Computed values

DFT-r2SCAN predicts that UO2(IO3)2 [P2_1/c] has a me* of 18.00 m₀.
DFT-r2SCAN predicts that Sr8PdGe2 [C2/m] has a volume of 36.8 A^3/atom.
DFT-r2SCAN gives Nb2WFe [P4/mmm] a L* of 81, an a* of -1, a CIELAB b* of 0.00 and a C* (CIELAB color) of 1.
DFT-HSE06 predicts that PrZn3As3 [P63/mmc] (remark: 4f levels left out) has a calculated energy band gap of 0.38 eV.
DFT-r2SCAN predicts that Pd5AgAu6 [Cmmm] has an interband contribution to ε2 at 0.5 eV of 35, an interband contribution to ε2 at 0.75 eV of 26, an interband contribution to ε2 at 1 eV of 24, an interband contribution to ε2 at 1.25 eV of 21, an interband contribution to ε2 at 1.5 eV of 20 and an interband contribution to ε2 at 2 eV of 15.
r2SCAN+rVV10 predicts that Y4As3Te [Pmmm] has a D(EF) with spin-orbit interaction of 0.23 per eV per atom.
r2SCAN+U predicts that PbCu4(AsO4)3 [P-1] has a calculated minimum direct band gap of 0.76 eV and a calculated fundamental gap including spin–orbit effects of 0.71 eV.
DFT-HSE06 predicts that C13H19NO [Cc] has a calculated minimum direct band gap of 5.73 eV and a calculated fundamental gap including spin–orbit effects of 5.73 eV.
DFT-r2SCAN predicts that La3Pd7Cu2 [R-3m] has a volume of 18.6 A^3/atom.
DFT-r2SCAN predicts that YNiBi2 [P4/nmm] has an unscreened plasma frequency of 4.36 eV, a root mean square (RMS) electron velocity on the Fermi surface of 5.62 ×10⁵ m/s, a product of resistivity and mean free path of 16.5 ×10⁻¹⁶ Ω m², a minimum plasma frequency of 2.71 eV, a max. plasma freq. of 4.99 eV and a ρ × λ (best axis) of 13.0 ×10⁻¹⁶ Ω m².
DFT-r2SCAN gives RuP2O7 [P-1] an elastic tensor component C45 of -31.3 GPa, an elastic tensor component C46 of -8.1 GPa and an elastic tensor component C56 of 9.8 GPa.
r2SCAN+rVV10 predicts that C6H5N5 [Cc] has a B/G of 2.35, a speed of longitudinal sound waves of 4.58 km s⁻¹, a speed of sound (transverse waves) of 2.38 km s⁻¹, a mean sound velocity vm of 2.67 km s⁻¹, a Debye temp. of 377 K and a κph,min of 1.2 W/(m K).